First-principles data

Within r2SCAN+D3(BJ)-ATM, ordered Sr0.5Ca0.5Ru2Ga5 in C2/m, No. 12 (remark: doubtful: the cell and its end members may not have kept one structure) is found to have an enthalpy of mixing ΔH_mix from the Immm end members SrRu2Ga5 and CaRu2Ga5 of -6.158 meV per atom.